First-principles data

formula; space group; case; method; remark; net p-electron spin within the atom's projector augmented-wave sphere [electrons]
monoclinic hafnium(IV) oxide; P2₁/c, monoclinic; Ru in an interstitial position (Ruᵢ), charge +2, spin 1, about Ci symmetry, nucleus: O with 1 Ru at 2.00 Å and 3 Hf at 2.12 to 2.22 Å, 2.0 Å from the atom with the most spin, mean of 2 alike; HSE06; the ground state is unsure; 0.027
quartz (silicon(IV) oxide); P3₂21, trigonal; As–C defect pair (As_Si–C_O), charge 0, spin 1/2, about C1 symmetry, nucleus: O with 1 Si at 1.61 Å and 1 As at 1.80 Å, 2.74 Å from the atom with the most spin; HSE06; -; 0.023
α-aluminum(III) oxide; R3̄c, rhombohedral; F–vacancy defect pair (F_O–V_O), charge 0, spin 1/2, about C1 symmetry, nucleus: O with 4 Al at 1.85 to 1.97 Å, 3.37 Å from the atom with the most spin; HSE06; -; 0.012